Task: estimate the r2SCAN meta-GGA result for an O atom (bonded to 2 In and 2 Zn; 3.59 Å from the defect) at interstitial H (charge -1; as H on metal; nearest metals Zn at 1.6 Å, In at 2.2 Å, Zn at 2.6 Å, Ga at 2.7 Å and Ga at 3.1 Å) in a-InGaZnO (In:Ga:Zn = 1:3:6) (remark: such values missed their lab check; a learned potential made the glass; usually not the lowest form at this charge; includes a lasting rearrangement of the glass).
Answer: ¹⁷O quadrupolar coupling constant C_Q -3.27 MHz and asymmetry ηQ of the quadrupole coupling tensor 0.32